Calculated properties

crystal  symmetry  method  result
Chevrel-phase BaMo6S8  -  r²SCAN  real permittivity ε′ at 633 nm 17; imaginary part of the relative permittivity at 633 nm 4.7
RbTl(HF2)2  I422  r²SCAN  electron DOS mass mde 2.1 m_e; conduction-band effective DOS at 300 K 7.8e+19 cm⁻³; gap to the next-higher conduction band 1.35 eV; effective mass (holes) 1.2 m_e; DOS effective mass m*_DOS (holes) 1.2 m_e; effective density of states in the valence band at 300 K 3.3e+19 cm⁻³
Rb3ThPu2S6  C2/m  r2SCAN+rVV10  occupation n_5f per Pu atom 5.5; centre of gravity of the occupied Pu 5f states with respect to the Fermi energy -0.94 eV; occupation n_3p per S atom 4.7; centre of gravity of the occupied S 3p states with respect to the Fermi energy -3.98 eV
Na3Sn2TaSe6  C2/m  r2SCAN+rVV10  occupation n_5s per Sn atom 1.8; occupied Sn 5s band centre relative to the VBM -6.23 eV; occupation n_5p per Sn atom 1.8; occupation n_5d per Ta atom 3.6; occupation n_4p per Se atom 4.7; occupied Se 4p band centre relative to the VBM -3.45 eV
RhIr2Zn3Ga3  P-62m  r²SCAN  density of electronic states at εF 0.38 per eV per atom
RbCaMnCl6  C2  r2SCAN+U+rVV10  net magnetization 0.4 Bohr magnetons per atom
Cs3HF2  P-3m1  r2SCAN+rVV10  formation energy from the elements -2.0 eV atom⁻¹
CsLaSnI6  P312  r2SCAN+rVV10  volume per atom 51 A^3/atom